Sc2HfN (R-3m)
functional: r²SCAN
ΔEf: -1.02 eV per atom

ScZrIr2 (P4/mmm)
functional: HSEsol
ΔEf: -1.07 eV per atom

Ni3Rh3GeAs3 (P-6m2)
functional: r²SCAN
ΔEf: -0.40 eV per atom

NaLiMgSiTe4 (P21/m)
functional: HSE06
ΔEf: -0.62 eV per atom

InAlS2 (C2/c)
functional: r2SCAN+rVV10
ΔEf: -0.93 eV per atom

Hf2Au2H (P-4m2)
functional: r²SCAN
ΔEf: -0.58 eV per atom

Cd16TeS15 (Im-3m)
functional: r2SCAN+rVV10
ΔEf: -0.71 eV per atom

SrBe2As2 (P-3m1)
functional: r²SCAN
ΔEf: -0.72 eV per atom

AgSb2O6 (Imma)
functional: r²SCAN
ΔEf: -1.08 eV per atom

Pd4VMo7N6 (P-6m2)
functional: r²SCAN
ΔEf: -0.44 eV per atom

Mg2Be2As2Te (R-3m)
functional: HSE06+D3
ΔEf: -0.56 eV per atom

AlCrV2O6 (Ibca)
functional: HSE06
ΔEf: -2.75 eV per atom